Crystal	Space group	Theory	Result
MgNiF₄	I4₁md, #109	r2SCAN+U	convex hull distance ΔE_hull 1 meV per atom; density 4.00 g/cm^3
MgMn₅O₈	I4̄m2, #119	r2SCAN+U	convex hull distance ΔE_hull 2 meV per atom; density 4.55 g/cm^3
Tl₂ZrS₃	P2₁/m, #11	r2SCAN+rVV10	convex hull distance ΔE_hull 0.0 meV per atom; cohesive energy 4.50 eV atom⁻¹; density 6.53 g/cm^3; formation enthalpy with spin-orbit coupling -1.131 eV atom⁻¹
Ba₃B₂S₆	C2/c, #15	r2SCAN+rVV10	convex hull distance ΔE_hull 11 meV per atom; cohesive energy 5.11 eV atom⁻¹; density 3.60 g/cm^3